First-principles data

InBN<sub>2</sub> in P3m1, No. 156 by rev-vdW-DF2 => electron effective mass 0.16 electron masses
In<sub>2</sub>GaSe<sub>3</sub>, atomically thin sheet, uniaxially strained by -0.5% along a shortest lattice vector by WC => electron effective mass 0.17 electron masses
Ge<sub>2</sub>SiN<sub>4</sub> in Cc, No. 9, -3% isotropic strain within the (010) plane by GGA-PBEsol => electron effective mass 0.32 electron masses
MgZnSe2 in Cm, -1.6% biaxial strain in the (100) plane by LAK => electron effective mass 0.20 electron masses
ZrGeSi<sub>2</sub>O<sub>8</sub> in C2/m, No. 12, (001) plane strained biaxially by +2.4%, remaining dimensions unchanged by GGA-PBEsol => electron effective mass 0.38 electron masses
Ca<sub>3</sub>GeSe<sub>4</sub> in Pm-3m, No. 221 by GGA-PBE => electron effective mass 0.12 electron masses
Mg<sub>4</sub>ZrN<sub>4</sub> in P-43m, No. 215 by optB88-vdW => electron effective mass 0.36 electron masses
GaAlBN<sub>3</sub> in Cmcm, No. 63 by r2SCAN+rVV10 => electron effective mass 0.37 electron masses